DFT results

When the reaction Ru(tmm)(CO)3 → Ru(tmm)(CO)2* + CO (Ru(tmm)(CO)3 = tricarbonyl(trimethylenemethane)ruthenium) at a full inhibitor layer of methanesulfonic acid (bound by MeSO3H + OH* → CH3SO3* + H2O; 3.4 per nm²), less one molecule per cell, on amorphous SiO2 with 4.1 OH/nm² (1.45 nm² supercell) is calculated with HSE06-D3(BJ)//r2SCAN+rVV10 (remark: not checked against measurements; one patch of a glass that a learned potential made; the slab has a lower form), the transition-state energy (relative to the separated reactants) is 1.05 eV, the activation barrier (from the adsorbed state) is 1.94 eV and the shift of the transition-state energy by the inhibitor (inhibited less uninhibited surface, each at its best site) is 0.11 eV.